DFT results

gas-phase ion-pair formation e⁻ + ZnMeI → ZnI⁻ + CH3⁺ + e⁻; r2SCAN-D4//ωB97X-D3(BJ) (remark: not checked against measurements); thermochemical threshold energy at 0 K 10.80 eV
the reaction AlH2(acac)* → AlH2* + acac* on Al-terminated RuAl(100), acac: acetylacetonate; harmonic transition-state theory on r2SCAN+rVV10//rev-vdW-DF2 (remark: the same calculation in rev-vdW-DF2 missed its lab check on barriers; an earlier saddle may be higher); log10 of the forward rate constant in s⁻¹ (200 °C) -3.6; log10 of the forward rate constant in s⁻¹ (300 °C) -0.2; log10 of the forward rate constant in s⁻¹ (400 °C) 2.1; log10 of the backward rate constant in s⁻¹ (300 °C, per site at unit coverages) 11.2; log10 of the reaction probability per collision from the gas (300 °C) 0.0